First-principles data

Compound, System, Theory, Product N-C bond length (new bond) [Å]
β-Si3N4(0001) with 6.0 NH2 and 6.0 NH per nm², "etch step (*N)SiF3 + CHF3(g) → *N(CHF2) + SiF4(g) (CHF3 breaking the last Si-N back bond; once the site has reacted with 2 HF), 1.50 nm² cell", r2SCAN+rVV10, 1.39